Computed values

| Compound | observed | Theory | Remark | Result |
|---|---|---|---|---|
| cubic Si(100) on tetragonal Si3Ge(110) [diamond structure (100)], lattice match 2 | the interface of Si with Si0.75Ge0.25: valence band offset 180 meV (Si0.75Ge0.25's edge is the higher, film, strained, on unstrained Si (y = 0), error 60 meV, in situ x-ray photoemission), conduction band offset 0 eV (in size, film, strained, on unstrained Si (y = 0), error 60 meV, in situ x-ray photoemission) | r²SCAN+rVV10 with dielectric-dependent hybrid r²SCAN band edges | not checked against measurements | ΔEv (Si relative to Si3Ge) -0.26 eV; ΔEc (Si relative to Si3Ge) 0.05 eV |
| cubic NiAl(110)/monoclinic Ni3Sn4(20-1) stack | - | r²SCAN+rVV10 | - | interface separation energy 2.50 J m-2; shortest film–substrate distance 2.41 Å; Φ(NiAl) − Φ(Ni3Sn4) 0.46 eV |
| amorphous Si0.9Mg0.1O1.9 on InSb | - | r²SCAN with hybrid band edges | a learned potential made the glass; this method failed its lab check | electron tunneling barrier 4.613 eV; hole tunneling barrier 4.239 eV |
| ScIn3 in contact with 4H-SiC(0001) | - | r²SCAN with HSE06 band edges | this method failed its lab check | n-type barrier height 1.04 eV; p-type barrier height 2.10 eV |
| junction between Al0.875In0.125N and AlN, coherently strained to (0001)-oriented Al0.375Ga0.625N | - | HSE06 + spin-orbit coupling | this method failed a lab check: barrier for holes | ΔEv (Al0.875In0.125N relative to AlN) 0.066 eV |
| Ir(111)–AlN(11−20) interface | - | r²SCAN+rVV10 | this method failed its lab check | work of interfacial separation per unit area 2.29 J m-2; work of adhesion (limited to the metal's work of cohesion) 2.29 J m-2; equilibrium contact angle 102 ° |
| CoAl(110)–C54-type TiSi2(001) interface | - | r²SCAN+rVV10 | - | work of interfacial separation per unit area 3.77 J m-2; work of adhesion (limited to the metal's work of cohesion) 3.77 J m-2; equilibrium contact angle 66 °; interface spacing 1.94 Å |
| cubic TaC(100)/wurtz-stannite AgCd2GaS4(100) interface | - | r²SCAN+rVV10 with HSE06 band edges | this method failed a lab check: a barrier's change between two metals on one substrate | n-type barrier height 0.71 eV; p-type barrier height 1.52 eV |